Q: What does DD-PBE0 on HSE06 geometries give for a nearest-neighbor Ga_Mg–V_Mg pair in MgO (charge +2, spin 3/2, about C2v symmetry, nucleus: Ga with 6 O at 1.97 to 2.10 Å, part of the defect, 3.58 Å from the atom with the most spin)?
A: The ⁶⁹Ga quadrupole coupling constant is -6.22 MHz and the atomic spin population (Voronoi partitioning) is -0.001 electrons.

Q: What does r2SCAN on HSE06 geometries give for the point defect Nb_Ga in GaN (charge +1, spin 1/2, about C1 symmetry, nucleus: Ga with 4 N at 1.94 to 1.97 Å, 3.29 Å from the atom with the most spin)?
A: The ⁶⁹Ga quadrupole coupling constant is 8.81 MHz and the atomic spin population (Voronoi partitioning) is 0.012 electrons.

Task: estimate the r2SCAN on HSE06 geometries result for a nearest-neighbor Be_Ga–Mg_Ga pair in β-Ga2O3 (charge -1, spin 1/2, on the Ga site with 4 O at a mean 1.84 Å and the Ga site with 6 O at a mean 2.00 Å, about C1 symmetry, nucleus: Ga with 4 O at 1.83 to 1.86 Å, 3.36 Å from the atom with the most spin).
Answer: ⁶⁹Ga quadrupole coupling constant -17.0 MHz and atomic spin population (Voronoi partitioning) -0.001 electrons

Q: What does DD-PBE0 on HSE06 geometries give for Ga on Hf's site next to N on O's site in HfZrO4 (space group Pc) (polar orthorhombic phase, Hf and Zr in alternate (001) planes, charge +3, spin 1/2, on the O site with 1 Hf and 2 Zr at a mean 2.11 Å, about C1 symmetry, nucleus: Ga with 4 O at 1.84 to 1.97 Å and 1 N at 1.93 Å, part of the defect, 1.93 Å from the atom with the most spin)?
A: The ⁶⁹Ga quadrupole coupling constant is -32.9 MHz and the atomic spin population (Voronoi partitioning) is 0.024 electrons.